Calculated properties

According to r2SCAN+rVV10, diamond(111), with one H on each top C atom, after adsorbing 1.1 HF per nm² (0.88 nm² cell) (remark: a rebuilt layer, which a real surface needn't reach; this coverage is unstable against its neighbours, or a lower structure was missed) has a broken back-bond count per simulation cell of 1. At the r2SCAN+rVV10 level, Ge(110) bearing one H per top Ge atom, following adsorption of 2.2 HCl per nm² (1.36 nm² cell) (remark: a rebuilt layer, which a real surface needn't reach) shows a broken back-bond count per simulation cell of 3. At the r2SCAN+rVV10 level, the previously adsorbate-free (110) face of rutile-structure GeO2 in which 2 fluorine atoms take the place of each of 0.9 oxygen atoms per nm² (1.07 nm² cell) (remark: sensitive to the slab's thickness) shows a broken back-bond count per simulation cell of 0. According to r2SCAN+rVV10, fluorinated monoclinic ZrO2(001), with 7.5 bridging F per nm², after replacing 0.9 O per nm² by 2 F each (1.07 nm² cell) (remark: a rebuilt layer, which a real surface needn't reach) has a broken back-bond count per simulation cell of 2. At the r2SCAN+rVV10 level, bare ZrN(100) following fluorine adsorption, 4.8 × 10¹⁴ cm⁻² F added (0.84 nm² cell) shows a broken back-bond count per simulation cell of 0. At the r2SCAN+rVV10 level, OH-terminated a-Al2O3 with 3.6 HF/nm² adsorbed (rearranged structure) (1.11 nm² cell) (remark: a rebuilt layer, which a real surface needn't reach; one patch of a glass that a learned potential made) shows a broken back-bond count per simulation cell of 6. At the r2SCAN+rVV10 level, GaN(10-10) carrying 6.1 × 10¹⁴ HF cm⁻² on a termination of one NH2 per top Ga and one H per top N (0.99 nm² cell) shows a broken back-bond count per simulation cell of 0. According to r2SCAN+rVV10, initially bare 4H-SiC(11-20), after adsorbing 0.9 O per nm² (1.07 nm² cell) (remark: a rebuilt layer, which a real surface needn't reach; this coverage is unstable against its neighbours, or a lower structure was missed) has a broken back-bond count per simulation cell of 1.